According to GGA-PBEsol, a (001) slab of MoSi₆W₂ (Fmmm, #69) (6.8 Å slab) has a vacuum work function of 4.40 eV.

At the RPBE level, a (100) slab of ordered Sn₀.₅Si₀.₅ (I-4m2, #119) (13.4 Å slab) shows a vacuum work function of 3.95 eV.

According to GGA-PBEsol, a (001) slab of NZr₂ (P4₂/mnm, #136) (6.5 Å slab) has a vacuum work function of 3.12 eV.

According to GGA-PBEsol, the (110) surface of AlCu (P4/mmm) (7.9 Å film) has a vacuum work function of 4.51 eV.